Calculated properties

Ni9Zn2Sb in P4/mmm, neutral Sb vacancy, 48-atom cell by r2SCAN => DOS near E$_{F}$ (about ±0.4 eV) 0.810 states/eV per atom, degree of spin polarisation around E$_{F}$ -54.74 %, total spin magnetic moment of the cell 14.93 μ_B, largest local spin magnetic moment μ$_{spin}$ 0.548 μ_B
Zr$_{8}$C$_{5}$N$_{3}$ in R$\bar{3}$m, phosphorus substituting for carbon (P$_\text{C}$) (site 1 of 3), dopant: P, 10% by HSE06 => DOS near E$_{F}$ (about ±0.4 eV) 0.202 states/eV per atom